Simulation summary

Crystal  Case  Theory  Remark  Result
H-terminated Ge(110) (one H per surface Ge atom)  band of the bend of GeH bonded to three Ge (24 modes per cell), 1.4 nm² per periodic cell  PBEsol  not checked against measurements  out-of-plane IR intensity per cell 13 km/mol
bare Mo(110) surface  C atom (bonded to H and 2 C, and to 3 Mo of the surface; one of 2 alike) of intact adsorbed (benzene)(1,3-cyclohexadiene)ruthenium, areal coverage of 0.89 per square nanometer  r2SCAN ΔSCF on r2SCAN+rVV10 geometries  its lab check passed, but had no case like this; partly dissociated, with a bond stretched by over 18%  binding energy Eb of the carbon 1s level with respect to the Fermi energy after calibration to one experimental line 284.41 eV
CF(ads) on clean Ru(0001)  undissociated, 0.99 molecules/nm²  r2SCAN+rVV10  -  surface distortion energy 0.20 eV; ΔE_def of the adsorbate 0.07 eV; E_int between the deformed adsorbate and surface -5.79 eV; nonlocal dispersion contribution to the adsorption energy -0.18 eV; adsorption ΔZPE 0.09 eV; maximum harmonic frequency of the adsorbate 1112 cm-1
an adlayer of Al(CH3) on Ir(211)  1.09 nm² cell  rev-vdW-DF2  not checked against measurements; a forced packing, past saturation  adlayer formation energy per adsorbate at 11.9/nm², with bulk Al, gaseous CH4 and gaseous H2 as reference states -1.09 eV; adlayer formation energy per adsorbate at 12.8/nm², with bulk Al, gaseous CH4 and gaseous H2 as reference states -0.86 eV